Computed values

At the derived from HSE06, and from the study of self-trapping (r²SCAN, with the carrier's self-interaction removed), with any spin-orbit correction level, Zr7O11N2 [P1] shows a calculated band gap, with any spin-orbit shift, less the depth of the self-trapped electron's level of 3.35 eV.

According to r²SCAN+rVV10, K2SrC2O6 [R-3m] has a density of 2.96 g/cm³, an energy above competing phases of 16 meV/atom and a cohesive energy of 5.49 eV/atom.